Calculated properties

PET-OMAD-S (machine-learned potential) gives BaPbMoWO8 (I-4) a mean atomic volume of 15.6 Å^3/atom.

DFT (LDA) predicts that the (001) facet of Si (d_slab = 10.9 Å, hydrogen termination) has a theoretical energy band gap of 1.13 eV. Experiment gives bulk Si (adamantine, Fd-3m) a band gap of 1.12 eV (300 K).